Calculated properties

compound; symmetry; theory; remark; excess enthalpy over a mechanical mixture of I4/mcm InGaSe2 and I4/mcm InGaS2 [meV/atom]
ordered In0.5Ga0.5Se0.25S0.75; No. 42; SCAN+rVV10; doubtful: it includes the strain energy of another functional's geometry; 3.466